When CuTe (Pmmn) is measured, the formation enthalpy is -6 kcal/mol (298 K). Calculations on orthorhombic copper monotelluride with r²SCAN+rVV10 yield an E_form of -0.07 eV/atom.